First-principles data

Y6AlC2Pb in P4/mmm
functional: PET-OMAD-S (machine-learned potential)
volume per atom: 22.8 Å³/atom

WFe in Cmmm, +1% uniaxial strain along [001]
functional: PBEsol
net spin moment: 0.00 μB/atom

double perovskite Cs2AgSbCl6, uniaxially strained by -3% along [001]
functional: PBEsol
calculated bandgap energy: 1.09 eV

MnFe6Co in P4/mmm, biaxially strained by -1% in the (001) plane
functional: PBE
perpendicular strain ε_⊥ along the (001) normal: 1.143 %

ScPb2SbO6 in Fm-3m
functional: PBE
effective mass of electrons: 0.31 m₀

HfSnO4 in P-4m2
functional: PBE
E_form: -2.43 eV per atom

Zn2SSe in P-4m2, biaxially strained by +2% in the (001) plane
functional: PBE
total energy per atom referenced to zero strain: 3.980 meV/atom
mean in-plane stress (negative in compression): 1.528 GPa

CsCl-type AuZn, +1.5% [001]/[110] shear strain
functional: PBE+D4
remark: doubtful: the differences between the cells may be largely numerical noise or rounding; without LO-TO splitting
maximum zone-center phonon frequency (no LO-TO splitting): 171 cm⁻¹